When dissolved Pt in MoC (space group P-6m2) (rich limits set by the pure elements or spontaneous vacancies, ignoring other compounds) is calculated with r²SCAN (remark: this method missed its lab check; this route is in doubt), the activation energy for C-vacancy-mediated diffusion at equilibrium under Mo-rich conditions, referenced to the most stable site is 7.57 eV and the equilibrium activation energy Q for diffusion via C vacancies in the C-rich limit, measured from its lowest-energy site is 8.85 eV.